Compound, Symmetry, System, Theory, Remark, Result
monoclinic zirconium(IV) oxide, -, "C at an interstitial site, charge +2, atom: C with 2 O at 1.31 to 1.33 Å and 2 Zr at 2.37 to 2.64 Å, part of the defect", r2SCAN meta-GGA, -, QTAIM atomic charge of C in the ground state 1.17 e
dissociative ionization of gaseous ZrO(OH) into Zr(OH) + O⁺ + 2 e⁻ by electron impact, -, -, ωB97M-V//ωB97X-D3(BJ), not checked against measurements, thermodynamic threshold (T = 0 K) 21.31 eV
amorphous SiO₂ slab bearing 4.1 OH per square nanometer of surface, -, "band of the bend of OH bonded to Si (the lower in wavenumber of 2 such; one mode per cell) at the reacting site after the step O-H* + O-SiMe2(NMe2)* → (O)2SiMe2* + HNMe2 (earlier: SiMe2(NMe2)2 binds at O-H and loses NMe2 as HNMe2), 1.5 nm² supercell", DFT (PBEsol), "not checked against measurements; one small patch, and a learned potential made the glass; the product may have lower forms", IR band intensity per simulation cell (electric field along the surface normal) 63 km/mol
Mg5Hg3, P63/mcm, r2SCAN structure, HSE06 hybrid DFT, -, ballistic conductance per unit area across the (0001) plane 0.469 ×10¹⁵ S/m²; ballistic conductance per unit area across the (101̄0) plane 0.416 ×10¹⁵ S/m²; ballistic conductance per unit area across the (112̄0) plane 0.416 ×10¹⁵ S/m²; ballistic conductance per unit area across the (101̄1) plane 0.461 ×10¹⁵ S/m²